{"compound": "In2GaAl2As5", "space_group": "R3m", "system": "at 1 GPa", "method": "hybrid DFT (HSE06)", "calculated smallest direct gap [eV]": 1.067}
{"compound": "TiSiC₂", "space_group": "No. 115", "method": "hybrid DFT (HSE06)", "calculated smallest direct gap [eV]": 1.639}
{"compound": "rhombohedral InSe", "system": "under uniaxial strain of -2.4% in the [11-20] direction, other dimensions fixed", "method": "r2SCAN+D3(BJ)", "calculated smallest direct gap [eV]": 1.005, "expt.": "unstrained InSe (rhombohedral, R3m): smallest direct gap 1.35 eV"}
{"compound": "Sn₃As₄", "space_group": "No. 215", "method": "WC", "calculated smallest direct gap [eV]": 0.678}